Calculated properties

[r²SCAN on HSE06 geometries] wurtzite GaN, Cd at the Ga position, charge 0, spin 1/2, about Cs symmetry, nucleus: Ga with 4 N at 1.94 to 1.95 Å, 3.52 Å from the atom with the most spin: quadrupole coupling eQVzz/h of ⁶⁹Ga = -0.96 MHz, net spin on the atom (in its Voronoi cell) = -0.002 electrons